rev-vdW-DF2 gives Ga in place of one Pd atom 3.9 Å below the Pd(100) surface a Ga height above the topmost atoms of the clean surface of -3.87 angstrom, a Ga offset from the lattice site of 0.01 angstrom, a nearest Ga–Pd separation of 2.72 angstrom, a Bader charge on Ga of 0.71 e and a maximum atomic displacement d_max in the host of 0.04 angstrom.
hybrid DFT (HSE06) gives sodium substituting for gallium (NaGa) in wurtzite gallium nitride in No. 186 (charge +1, spin 3/2, about C3v symmetry, nucleus: Ga with 4 N at 1.92 to 1.96 Å, 1.96 Å from the atom with the most spin, mean of 3 alike) (remark: the isotropic part lacks core polarization) a ⁶⁹Ga A-tensor eigenvalue of least magnitude of -29.2 MHz, an intermediate-magnitude principal value of the ⁶⁹Ga hyperfine tensor of -31.7 MHz and a gallium-69 hyperfine parameter along the principal axis of strongest coupling of -32.4 MHz.